glassy Co–Fe–Nb–Si–B (36 at.% Co, 36 at.% Fe, 4 at.% Nb, 4.8 at.% Si and 19.2 at.% B) by r2SCAN (remark: a learned potential made the glass) => harmonic heat capacity (500 K) 0.487 J/(g K), harmonic heat capacity (600 K) 0.495 J/(g K)
TaZrYScO<sub>x</sub> glass (Ta:Zr:Y:Sc = 36:28:20:16) by r2SCAN+rVV10 (remark: a learned potential made the glass) => harmonic heat capacity (100 K) 0.156 J/(g K), harmonic heat capacity (150 K) 0.238 J/(g K), harmonic heat capacity (200 K) 0.301 J/(g K), harmonic heat capacity (250 K) 0.348 J/(g K), harmonic heat capacity (300 K) 0.383 J/(g K), harmonic heat capacity (400 K) 0.427 J/(g K)
Ge–As–Te–Se glass (21 at.% Ge, 28 at.% As, 29 at.% Te and 22 at.% Se) by r2SCAN+rVV10 (remark: a learned potential made the glass) => harmonic heat capacity (500 K) 0.271 J/(g K), harmonic heat capacity (600 K) 0.272 J/(g K)
GeS glass (atomic ratio Ge:S = 25:75) by r2SCAN+rVV10 (remark: a learned potential made the glass) => harmonic heat capacity (500 K) 0.562 J/(g K), harmonic heat capacity (600 K) 0.570 J/(g K)
SiLaBO<sub>x</sub> glass (Si:La:B = 54:40:6) by r2SCAN+rVV10 (remark: a learned potential made the glass) => harmonic heat capacity (100 K) 0.204 J/(g K), harmonic heat capacity (150 K) 0.295 J/(g K), harmonic heat capacity (200 K) 0.366 J/(g K), harmonic heat capacity (250 K) 0.422 J/(g K), harmonic heat capacity (300 K) 0.468 J/(g K), harmonic heat capacity (400 K) 0.534 J/(g K)
amorphous As30Se45Te25 by r2SCAN+rVV10 (remark: a learned potential made the glass) => harmonic heat capacity (500 K) 0.273 J/(g K), harmonic heat capacity (600 K) 0.274 J/(g K)
glassy Co–Fe–Sc–B (55 at.% Co, 18 at.% Fe, 5 at.% Sc and 22 at.% B) by r2SCAN (remark: a learned potential made the glass) => harmonic heat capacity (500 K) 0.498 J/(g K), harmonic heat capacity (600 K) 0.507 J/(g K)
Ti-Zr-O glass (cation ratio Ti:Zr = 80:20) by r2SCAN+rVV10 (remark: a learned potential made the glass) => harmonic heat capacity (100 K) 0.218 J/(g K), harmonic heat capacity (150 K) 0.358 J/(g K), harmonic heat capacity (200 K) 0.471 J/(g K), harmonic heat capacity (250 K) 0.555 J/(g K), harmonic heat capacity (300 K) 0.617 J/(g K), harmonic heat capacity (400 K) 0.698 J/(g K)
HfZrAlTiO<sub>x</sub> glass (Hf:Zr:Al:Ti = 51:25:14:10) by r2SCAN+rVV10 (remark: a learned potential made the glass) => harmonic heat capacity (100 K) 0.136 J/(g K), harmonic heat capacity (150 K) 0.211 J/(g K), harmonic heat capacity (200 K) 0.272 J/(g K), harmonic heat capacity (250 K) 0.318 J/(g K), harmonic heat capacity (300 K) 0.352 J/(g K), harmonic heat capacity (400 K) 0.396 J/(g K)
amorphous Ge40Te37Se23 by r2SCAN+rVV10 (remark: a learned potential made the glass) => harmonic heat capacity (500 K) 0.260 J/(g K), harmonic heat capacity (600 K) 0.262 J/(g K)
amorphous Fe72B16Cr6Si6 by r2SCAN (remark: a learned potential made the glass) => harmonic heat capacity (500 K) 0.505 J/(g K), harmonic heat capacity (600 K) 0.513 J/(g K)
HfZrLaO<sub>x</sub> glass (Hf:Zr:La = 62:33:5) by r2SCAN+rVV10 (remark: a learned potential made the glass) => harmonic heat capacity (100 K) 0.130 J/(g K), harmonic heat capacity (150 K) 0.197 J/(g K), harmonic heat capacity (200 K) 0.249 J/(g K), harmonic heat capacity (250 K) 0.287 J/(g K), harmonic heat capacity (300 K) 0.315 J/(g K), harmonic heat capacity (400 K) 0.351 J/(g K)